Simulation summary

bare wurtzite ZnO(10-10), surface Zn atom (bonded to 3 O, and to S of the adsorbate; level with the adsorbate-free surface's top heavy atom) beside intact adsorbed EtSH, coverage 0.75 per nm²; PBEsol ΔSCF on r²SCAN+rVV10 geometries (remark: its lab check passed, but had no case like this; its calibration, in a metal, may not carry over; at best metastable, as a reacted form is lower); binding energy E<sub>b</sub> of the zinc 2p3/2 level with respect to the vacuum level of the surface without adsorbates (calibrated to one measured line) 1026.39 eV
reaction Ti(CH3)Cp2* → TiCp2* + CH3* on Si/Ti-terminated Ti5Si3(0001); harmonic transition-state theory on r²SCAN+rVV10//rev-vdW-DF2 (remark: the same calculation in rev-vdW-DF2 missed its lab check on barriers; run without spin, with rev-vdW-DF2's change with spin added; the program warned about an electronic state; an adsorbate's ring lies on the surface, and has nearly left its metal); log10(k<sub>1</sub>/s⁻¹), forward step, T = 200 °C 6.0; log10(k<sub>1</sub>/s⁻¹), forward step, T = 300 °C 7.3; log10(k<sub>1</sub>/s⁻¹), forward step, T = 400 °C 8.2
gas-phase reaction Cu(OAc) → Cu + OAc; CCSD(T)//PBE0-D3(BJ) (remark: not checked against measurements; the program warned about an electronic state); bond strength as the dissociation enthalpy at T = 298 K 358.5 kJ/mol
OH-terminated m-HfO<sub>2</sub>(-111) (terminal OH: 2.3 nm⁻², bridging OH: 2.3 nm⁻²), O atom (bonded to C and Hf; one of 2 alike) of intact adsorbed Hf(OiPr)4, at a coverage of 0.57/nm²; r²SCAN+rVV10; O–C bond length 1.40 Å; O–Hf bond length 1.92 Å; height along the surface normal, measured from the adsorbate-free slab's topmost heavy atom 2.0 Å
amorphous indium gallium zinc oxide with an atomic ratio of In:Ga:Zn = 5:1:6, mean spectrum of 56 random O atoms, no defects, spectrum broadened by 1 eV and calibrated in energy to the experimental ZnO peak; LAK with a full core hole on r²SCAN geometries (remark: such values missed their lab check; a learned potential made the glass); photon energy at which the O K-edge absorption cross section first reaches 0.25 Mb 531.60 eV; O K-edge absorption centroid position in the 528–548 eV window 538.37 eV; position of the only O K-edge absorption peak 533.9 eV
reaction HCOOH* → HCO* + OH* on Ir(211) precovered with 1.6 hfac per nm², 1.82 nm² cell, hfac: hexafluoroacetylacetonate; r²SCAN+rVV10//rev-vdW-DF2 (remark: not checked against measurements); reaction energy E<sub>rxn</sub>, non-interacting separate adsorbates -0.62 eV
amorphous In-Ga-Zn oxide (In:Ga:Zn = 2:3:1), O atom (bonded to 3 In; 3.32 Å from the defect) at an O vacancy with one H 2.5 Å away (charge -1; as H on metal; the missing O was bonded to 2 In, 1 Ga and 1 Zn; the metals nearest to the vacant site are In at 1.6 Å, Ga at 1.7 Å, Zn at 2.3 Å, In at 2.6 Å and In at 3.5 Å); LAK on r²SCAN geometries (remark: such values missed their lab check; a learned potential made the glass; metals trap two of the electrons, and in HSE06 such forms are almost never as stable as charge +1); NQCC C_Q for ¹⁷O 4.36 MHz
(2×2)-O/Ru(0001), 0.25 ML in hcp hollow sites, band of the O-C stretch of CH3 bonded to O (one mode per cell) at the reacting site after the step MeOH → OMe* + H* (MeOH dissociates at a bond to H), cell area 1.0 nm²; r²SCAN+rVV10 (remark: the product may have lower forms); bond length averaged over the stretching bonds 1.429 Å; k<sub>∥</sub> (Cartesian, interatomic, along the bond) 17.5 eV/Å²
Cl_ad on the Si-terminated NbSi<sub>2</sub>(10-12) slab already bearing 3.9 SiCl adsorbates per nm², surface cell area 1.53 nm²; rev-vdW-DF2; d(Cl_ads–Si_surf), shortest 2.17 Å; d(Cl_ads–Nb_surf), shortest 2.71 Å
cleavage of CH<sub>2</sub>N* into HCN* and H* on CsCl-structured RuSi(110) with Ru/Si termination and 14.4 preadsorbed Si per nm², surface cell area 0.97 nm²; harmonic transition-state theory on rev-vdW-DF2 (remark: this method missed its lab check on clean surfaces' barriers); log10(k<sub>1</sub>/s⁻¹), forward step, T = 200 °C -5.4; log10(k<sub>1</sub>/s⁻¹), forward step, T = 300 °C -2.1; log10(k<sub>1</sub>/s⁻¹), forward step, T = 400 °C 0.2
the aqueous oxidation of the Si-Ge bond of Si(OH)-Ge at a corner of a ten-atom cage cut from silicon and capped with H, as on a (111) face, with Si elsewhere (a cluster model of SiGe) by peracetic acid, 3 further explicit waters, etchant at 1 mol/L, multistep oxidation; LC-ωPBE-D3(BJ)/SMD//B3LYP-D4 (remark: this method missed its lab check); relative Gibbs energy of the pre-reactive complex (25 °C, separated reactants as zero) 13.8 kJ/mol; ΔG<sub>TS1</sub> referenced to the separate reactants (Si–O bond making and H transfer, T = 25 °C) 76.7 kJ/mol; free energy of the adduct intermediate relative to the isolated reactants at 25 °C 75.1 kJ/mol; Gibbs energy at 25 °C of the 2nd TS (forming bond Ge–O, breaking bonds Si–Ge and O–O) minus that of the separated reactants 108.6 kJ/mol; G(product complex) − G(separated reactants) at 25 °C -416.7 kJ/mol
Pca21-phase HfO<sub>2</sub> doped with 3.12% La and 3.12% Y (cation-site basis) and containing 1.56% compensating O vacancies (O-site basis), unstressed, one Hf<sub>30</sub>LaYO<sub>63</sub> SQS, uniform polarization inversion, polar → tetragonal → reversed polar; DFT-LDA (remark: not checked against measurements; the tetragonal structure is distorted); polarization reversal barrier 63.8 meV per formula unit; energy of the switched state relative to the initial state, with the dopant sites unchanged 30.2 meV per formula unit; half the switched polarization along c 51.2 μC cm⁻²
monoclinic ZrO2 [P21/c], Al on Zr's site next to interstitial H, charge -1, spin 1/2, about C1 symmetry, nucleus: Zr with 7 O at 2.08 to 2.41 Å, with the most spin; r²SCAN on HSE06 geometries (remark: not checked against measurements; this charge is never the stable one); quadrupolar coupling constant of ⁹¹Zr -32.9 MHz
reaction Rh(EtCp)(cod)* → Rh(cyclo[CH2CH2CHCHCH2CHCHCH])(EtCp)* + H* on Rh(211) precovered with 11.2 H per nm², 1.78 nm² cell, cod: 1,5-cyclooctadiene; optB88-vdW//rev-vdW-DF2 (remark: the same calculation in rev-vdW-DF2 missed its lab check on clean surfaces' barriers; an adsorbate's ring lies on the surface, and has nearly left its metal; the barrier may be too high, as the path starts above the reactants' lowest state); forward barrier E<sub>a</sub>,fwd, referenced to the adsorbed reactant 1.18 eV
polar Pca2₁ ZrO<sub>2</sub> containing Y on 12.5% of cation sites together with compensating O-site vacancies on 3.12% of O sites, Zr<sub>28</sub>Y<sub>4</sub>O<sub>62</sub> SQS supercell, one configuration, matched to the polar phase's (001) plane at 0% biaxial strain, own lowest-energy orientation; HSE06 on r²SCAN+rVV10 geometries (remark: not checked against measurements); calculated band gap (counting any defect levels) 4.96 eV
α-cristobalite SiO2(101) with 4.9 single silanols per nm², band of the O-H stretch of hydrogen-bonded OH bonded to Si (the higher in wavenumber of 2 such; one mode per cell) at the reacting site after the step O-H* + SiMe3(OEt) → O-SiMe2(OEt)* + CH4, 1.6 nm² cell; GGA-PBEsol (remark: the product may have lower forms); bond length averaged over the stretching bonds 0.987 Å